LiBaF3 (Pm-3m), (110) surface
functional: r²SCAN+rVV10
ionization energy: 8.39 eV

Th<sub>2</sub>N<sub>2</sub>Te(001) surface (I4/mmm)
functional: r²SCAN+rVV10
ionization energy: 6.00 eV

RhB<sub>3</sub>S<sub>3</sub>(010) surface (Cm)
functional: DFT (r2SCAN)
ionization energy: 5.15 eV

Ca<sub>2</sub>PbI<sub>6</sub>(0001) surface (P-31m)
functional: rev-vdW-DF2
ionization energy: 6.56 eV

KCaP(001) surface (P4/nmm)
functional: r²SCAN+rVV10
ionization energy: 2.54 eV

Mo<sub>3</sub>O<sub>2</sub>S<sub>7</sub>(100) surface (Amm2)
functional: r²SCAN+D4
ionization energy: 6.18 eV

Li<sub>2</sub>BaO<sub>2</sub>(410) surface (Pnma)
functional: DFT (r2SCAN)
ionization energy: 3.50 eV

LaAuO<sub>2</sub>(01-12) surface (R-3m)
functional: r²SCAN+rVV10
ionization energy: 4.85 eV